According to RPBE//rev-vdW-DF2, the reaction HCOO* → HCO* + O* on Ir(100) (remark: not checked against measurements) has a reaction energy E_rxn, non-interacting separate adsorbates of 0.38 eV.

According to HSE06 on r²SCAN geometries, an O atom (bonded to 5 Zn; 3.91 Å from the defect) at interstitial H (charge -1; as a hydroxyl; nearest metals Zn at 2.3 Å, Zn at 2.5 Å, Zn at 2.7 Å, In at 2.7 Å and In at 2.7 Å) in amorphous InZnO_x (In/Zn = 1/3) (remark: such values missed their lab check; a learned potential made the glass; it may ionize in a larger cell; metals trap two of the electrons, and in HSE06 such forms are almost never as stable as charge +1) has a C_Q (e²qQ/h) of ¹⁷O of 2.88 MHz.

At the DD-PBE0 on HSE06 geometries level, N on O's site next to Ta on Zr's site in monoclinic ZrO2 [P21/c] (charge -1, spin 1/2, on the O site with 4 Zr at a mean 2.21 Å, about C1 symmetry, nucleus: Zr with 6 O at 2.07 to 2.32 Å and 1 N at 2.19 Å, 3.26 Å from the atom with the most spin) (remark: not checked against measurements) shows a ⁹¹Zr quadrupole coupling constant CQ of 28.7 MHz.

At the r²SCAN with HSE06 band edges level, a Si interstitial defect in ordered In₀.₂₅Al₀.₇₅As [P4̄3m] (atomically ordered alloy, growth limit most favourable to defect formation, silicon chemical potential of 0 eV measured from the element) (remark: a lower state may be missing; not checked against measurements) shows an E_form at the VBM (q = +2) of 1.92 eV, an E_form at the VBM (q = +1) of 3.03 eV, an E_form at the VBM (q = 0) of 3.91 eV, an E_form at the VBM (q = -1) of 5.86 eV, an E_form at the VBM (q = -2) of 7.75 eV and a formation energy (EF = Eg/2) of 3.91 eV.

At the r2SCAN level, Zn₂SnO₄ (P₄₁₂₂) with Hf at 3.1×10²¹ cm⁻³ on 12.5% of Zn sites (uncharged dopants in a regular array, each next to 6 oxygen atoms, r2SCAN lattice as before doping, point symmetry 1 at the dopant, SOC ignored) (remark: not checked against measurements; another form is close in energy, and other methods may prefer it) shows a shift on doping of the fourth-lowest level into which the valence band edge splits of 0.001 eV and a spectral weight of the fourth-lowest level into which the valence band edge splits of 35 %.

At the HSE06 on r²SCAN geometries level, interstitial vanadium atom at a pure-edge Lomer dislocation in silicon [Fd3̄m] (Burgers vector 1/2⟨110⟩, line along ⟨110⟩, glide plane (001), core structure: 5/7 ring, one defect per 15.4 Å of line) (remark: the same calculation in r2SCAN missed its lab check; may be much too strong, as the cell's other dislocations add to the shear; the clean core has a lower form, which was corrected for; the crystal between the cell's cores is strongly sheared) shows a binding energy to the dislocation (positive = attractive) at a Fermi level 0.23 eV above the VBM of 0.34 eV and a binding energy to the dislocation (positive = attractive) at a Fermi level 0.93 eV above the VBM of 0.68 eV.

At the HISS level, a Zr-for-Hf substitution complexed with a Zr-for-Hf substitution in monoclinic hafnium dioxide [P2₁/c] (net magnetization 0 μB (q = 0), 1 μB (q = -1)) (remark: the host also self-traps holes; such values missed their lab check) shows a vertical luminescence energy for valence-band hole capture, initial defect charge -1 of 5.23 eV.

At the r²SCAN+rVV10 level, the band of the antisymmetric W-O stretch of O bonded to Mo and two W (one mode per cell) at the reacting site before the step MoO2Cl* → MoO2* + Cl* (earlier: MoO2Cl2 dissociates at its bond to Cl) on bare W(110) (1.1 nm² cell) (remark: such values missed their lab check in r2SCAN+rVV10; other bonds also changed, which the equation doesn't show) shows an ω_harm of 320 cm^-1.

According to HSE06 on r²SCAN geometries, an O atom (bonded to 4 In; to 3 In and 1 Zn without the defect; 2.35 Å from the defect) at an O vacancy with one H 2.6 Å away (charge -1; as H on metal; the missing O was bonded to 3 In and 1 Zn; the metals nearest to the vacant site are Ga at 1.7 Å, In at 1.7 Å, In at 2.5 Å, In at 2.9 Å and Zn at 3.2 Å) in In-Ga-Zn oxide (amorphous, 4:1:1 metal atomic ratio) (remark: such values missed their lab check; a learned potential made the glass; metals trap two of the electrons, and in HSE06 such forms are almost never as stable as charge +1) has a C_Q (e²qQ/h) of ¹⁷O of -2.36 MHz.

At the LC-ωPBE-D3(BJ)/SMD//B3LYP-D4 level, the oxidation of the Si-Si bond of Si(OH)F-Si by H₂O₂ with HCl in water, on an edge of a ten-atom silicon cage capped with H as on a (100) face (cluster model) (extra explicit H2O: 3, etchant: 1 M and preassociated, oxidation: multistep) (remark: this method missed its lab check) shows a ΔGRC relative to isolated reactants (T = 25 °C) of 13.6 kJ/mol, a G_rel of the intermediate (adduct, 25 °C, separated reactants as reference) of 54.9 kJ/mol, a ΔG(TS2) vs. separated reactants (Si–O forming, Si–Si and O–O breaking, 2 H transfers, 25 °C) of 86.7 kJ/mol and a Gibbs energy ΔG of the post-reactive complex relative to the reactants at infinite separation (25 °C) of -509.4 kJ/mol.

According to r²SCAN+rVV10, antipolar orthorhombic (Pbca) HfO2 with Gd on 6.25% of the cation sites and compensating vacancies on 1.56% of the O sites (clamped to the polar phase's (111) plane at -1% biaxial strain, in its own lowest orientation, one quasi-random Hf30Gd2O63 cell) (remark: not checked against measurements) has an energy referenced to the polar Pca21 film of -16.1 meV per formula unit.

According to HISS, an O vacancy with added 2 H near the interface of amorphous La2O3 on amorphous SiO2 (0.5 Å into the amorphous La2O3 from interface 1) (remark: one site in one model; includes a wider rearrangement of the stack; its depth differs with its charge; the same calculation in HSE06 missed its lab check) has a trap energy ET − EV for the +2/0 transition, with respect to the a-La₂O₃ valence band of 3.78 eV.

According to PBEsol, a cluster of 6 Sn atoms on α-cristobalite SiO₂(101) terminated by 2.4 OSi(CH3)3 and 2.4 OH groups per square nanometer (unreacted with the surface) (remark: the same calculation in r2SCAN+rVV10 missed its lab check; may include a change of the surface itself; the flat form isn't level) has a total energy difference, heaped or upright configuration minus flat-lying configuration of -1.60 eV.

According to ωB97M-V/SMD//B3LYP-D4, the aqueous oxidation of the Si-Si bond of SiH(OSiH3)2-SiH3 (a cluster model of silicon's native oxide) by peracetic acid with HF (3 further explicit waters, etchant at 1 mol/L, its parts already together, multistep oxidation) (remark: this method missed its lab check) has a ΔGRC relative to isolated reactants (T = 25 °C) of 30.9 kJ/mol, a Gibbs free energy of the first transition state (Si-O bond formation and 3 H transfers) relative to the separated reactants at 25 °C of 73.4 kJ/mol, a G_rel of the intermediate (adduct, 25 °C, separated reactants as reference) of 66.7 kJ/mol, a Gibbs energy at 25 °C of the second activated complex (formation of Si–O, scission of Si–Si and O–O, transfer of hydrogen) taking the separated reactants as zero of 94.6 kJ/mol and a Gibbs energy ΔG of the post-reactive complex relative to the reactants at infinite separation (25 °C) of -532.8 kJ/mol.

At the rev-vdW-DF2 level, cyclo[C(CH3)(NCH3)N(CH3)SiH] adsorbed on Ni/Si-terminated NiSi(010) (axes b < a < c) (remark: some starts fell apart, so it may be short-lived) shows a shortest interfacial N–Si bond, adsorbate N to surface Si of 1.80 Å, a shortest interfacial Si–Ni bond, adsorbate Si to surface Ni of 2.21 Å, a longest C-N bond length in the adsorbate of 1.57 Å, a d(C–C) in the adsorbate of 1.51 Å, an internal C-Si bond length of the adsorbate of 1.95 Å and an internal Si-H bond length of the adsorbate of 1.50 Å.

According to r2SCAN, a Ga atom (bonded to 4 O; 3.42 Å from the defect) at interstitial H (charge -1; as a hydroxyl; nearest metals Ga at 2.4 Å, Ga at 2.7 Å, Ga at 2.7 Å, Zn at 2.7 Å and Zn at 2.7 Å) in In-Ga-Zn oxide (amorphous, 1:3:2 metal atomic ratio) (remark: such values missed their lab check; a learned potential made the glass; metals trap two of the electrons, and in HSE06 such forms are almost never as stable as charge +1; includes a lasting rearrangement of the glass; the sign means little, as η is near 1) has a NQCC C_Q for Ga-71 of -8.9 MHz and an EFG asymmetry parameter η of 0.91.

According to r2SCAN, a Ga atom (bonded to 4 O; 3.23 Å from the defect) at interstitial H (charge -1; as H on metal; nearest metals In at 1.8 Å, Ga at 2.9 Å, Ga at 3.0 Å, Ga at 3.2 Å and Ga at 3.3 Å) in amorphous InGaO_x (In/Ga = 1/1) (remark: such values missed their lab check; a learned potential made the glass; usually not the lowest form at this charge) has a NQCC C_Q for Ga-71 of -16.7 MHz and an EFG asymmetry parameter η of 0.51.

At the rev-vdW-DF2 level, a bilayer of MoSiGeN4 (N-Ge-N-Mo-N-Si-N from the bottom) on MoSi2N4 sliding from AbBcBbA BaAcAaB to AbBcBbA CbBaBbC stacking (stacking sequence read from the bottom up, capital letters denote anions, lattice-matched by strain) (remark: not checked against measurements) shows a lattice parameter of 2.928 Å, a change in the electrostatic potential step (top vacuum minus bottom vacuum) of -84.2 mV, a switchable 2D polarization (half the absolute change in out-of-plane dipole moment per unit area) of 0.373 pC/m and a peak interlayer shear stress (out of AbBcBbA BaAcAaB stacking) of 999 MPa.

According to HISS, V_O near the interface of HfO₂/SiO₂ on Si₀.₇₅Ge₀.₂₅(001) pseudomorphically strained to Si (2.6 Å into the amorphous SiO2 from interface 1, the upper (001) face of Si0.75Ge0.25 against SiO2, total charge 0, reaction: among the atoms of Si-Si + H2O, a step that breaks Si-H and O-H and forms Si-H and O-H) (remark: one path at one site in one model; a more direct path may be much lower; not checked against measurements) has a forward reaction barrier of 3.22 eV and a back-reaction barrier, Eb,rev of 3.23 eV.

According to r2SCAN, an O atom (bonded to 1 In, 1 Ga and 1 Zn; 2.57 Å from the defect) at interstitial H (charge -1; as a hydroxyl; nearest metals Ga at 2.4 Å, In at 2.5 Å, In at 2.8 Å, In at 3.0 Å and In at 3.6 Å) in In-Ga-Zn oxide (amorphous, 3:2:1 metal atomic ratio) (remark: such values missed their lab check; a learned potential made the glass; it may ionize in a larger cell; metals trap two of the electrons, and in HSE06 such forms are almost never as stable as charge +1) has a C_Q (e²qQ/h) of ¹⁷O of 4.89 MHz and an EFG asymmetry parameter η of 0.48.

According to ωB97M-V with measured sublimation enthalpies, the reaction Cu(hfac)2(g) + CH3CH2OH(g) → Cu(s) + 2 Hhfac(g) + CH3CHO(g) (Hhfac: hexafluoroacetylacetone (enol), hfac: hexafluoroacetylacetonate) (remark: this method missed its lab check) has a 298 K reaction enthalpy of 0.08 eV.

At the PW6B95-D3(BJ)//ωB97X-D3(BJ) level, the ligand-exchange pathway from PtH(CH₃)(CO)₂ + SiH₄ to PtH₂(CO)₂ + SiH₃CH₃ in the gas phase (remark: not checked against measurements) shows a ΔH_rxn at 298 K of -48.0 kJ/mol.

At the PBEsol on HSE06 geometries level, vanadium (V, which isn't a vacancy) on Si's site next to interstitial F in 4H-SiC [P63mc] (4H polytype, charge -1, spin 1/2, on the hexagonal site of Si, about Cs symmetry, nucleus: C with 3 Si at 1.85 to 1.87 Å and 1 V at 1.99 Å, 1.99 Å from the atom with the most spin) (remark: a mean over unlike nuclei or directions) shows an isotropic HFCC for ¹³C of -13.4 MHz, a b(¹³C) (where A∥ = a + 2b) of -1.39 MHz and a site spin magnetisation (Voronoi-cell integration) of 0.009 electrons.

According to LAK ΔSCF on r²SCAN geometries, an In atom (with a share of the trapped electrons; neighbours O at 2.15, 2.26 and 2.31 Å; nearest metal Ga at 2.86 Å; 1.5 Å from the defect) at an O vacancy (charge 0; the missing O was bonded to 1 In and 2 Ga; nearest metals In at 1.5 Å, Ga at 1.9 Å, In at 3.2 Å, Ga at 3.2 Å and Ga at 3.4 Å) in amorphous InGaO_x (In/Ga = 2/1) (remark: not checked against measurements; a learned potential made the glass; includes a lasting rearrangement of the glass) has a XPS chemical shift ΔEb of the In 3d level relative to its mean in the defect-free film of -0.13 eV.

According to PBEsol, Cl at the [12̄10](202̄1) STGB in hcp Ru (tilt axis [12̄10], boundary plane (202̄1)) (areal solute density 1/0.72 nm⁻²) (remark: the same calculation in r2SCAN missed its lab check) has a segregation energy at the most stable site, relative to a substitutional site in bulk Ru (negative = favorable segregation) of -1.44 eV.

At the rev-vdW-DF2 on r²SCAN+rVV10 geometries level, the reaction W-O + H2S → W-SH + H-O of one molecule with one W-O bond in vitreous WO₃ (for one 1.94 Å W–O bond chosen for its low-energy transition state, attacked W coordinated by 5 O, leaving O by 2 W, W–O–W angle 105°) (remark: the same calculation in r2SCAN+rVV10 missed its lab check on reaction energies; a learned potential made the glass; other bonds change too; its cells are open ones, with large voids; the search is unsure in glasses with a metal; the attacked bond doesn't fully break; counted from a lower form of the glass) shows a ΔEr with respect to the isolated gas molecule and the empty glass host (exothermic if < 0) of -0.69 eV.

According to r2SCAN, t-HfO₂ (space group P42/nmc) co-doped with 12.5% La and 6.25% Si on cation sites plus 3.12% compensating V_O per O site (zero pressure, one Hf₂₆La₄Si₂O₆₂ SQS) (remark: not checked against measurements; the tetragonal cell is distorted, and is tetragonal only on average) has a tr(ε∞)/3 of 4.52.

According to harmonic transition-state theory on rev-vdW-DF2, the loss of one H atom from adsorbed CH₃CH(CH₃)OH to the Mo(110) surface, leaving CH₃CH(CH₂)OH* and H*, at a CH₂CHCH₂ precoverage of 2.7 per nm² (1.12 nm² surface supercell) (remark: this method missed its lab check on clean surfaces' barriers; any barrier to entering the layer is left out; may be too fast, as any rise to the separated fragments isn't counted) has a log10 of the probability of reaction per impinging gas molecule at 300 °C, provided the layer does not block it of -6.4.

According to r²SCAN+rVV10, Hf(NMe2)4 adsorbed on Ge(111), with one Cl on each top Ge atom (coverage 0.80 per nm², intact) (remark: the gap nearly closes, so it's sensitive to the cell and method) has a minimum nonbonded N(ads)···Cl(surf) distance of 3.17 Å and a largest Δr(Hf–N) upon adsorption of 0.011 Å.

According to optB86b-vdW on r²SCAN geometries, Sn migration by the vacancy mechanism in NiAl [Pm-3m] (starting from Sn on Ni's site and a vacancy of Ni, whose lowest pair has Sn moved to Al's site, rich limits set by the pure elements or spontaneous vacancies, ignoring other compounds) (remark: the same calculation in r2SCAN missed its lab check; an upper bound; diffusion in real samples may be far faster) has a Ni-rich activation energy for diffusion via equilibrium vacancies of 2.87 eV and an Al-rich activation energy for diffusion via equilibrium vacancies of 1.81 eV.

According to DD-PBE0 on HSE06 geometries, a Cl-for-O substitution complexed with a La-for-Al substitution in α-aluminium oxide [R3̄c] (charge 0, spin 1/2, about C1 symmetry, nucleus: Al with 6 O at 1.85 to 2.11 Å, 2.95 Å from the atom with the most spin) (remark: this charge is never the stable one) has a ²⁷Al CQ of 8.30 MHz and a site spin magnetisation (Voronoi-cell integration) of 0.205 electrons.

At the LDA on r²SCAN+rVV10 geometries level, ferroelectric orthorhombic (Pca2_1) Hf₀.₅Zr₀.₅O₂(111) sandwiched between short-circuited Rh(111) electrodes (6 cation planes thick, ordered alloy, fcc Rh strained to fit the film, abrupt single-domain model, polarization counted from cubic fluorite, with 1/2 F added for each outermost cation at its top interface, polarized away from the top interface) (remark: not checked against measurements) shows an out-of-plane electric field E_film (negative if opposed to the polarization P) of 0.5 MV/cm.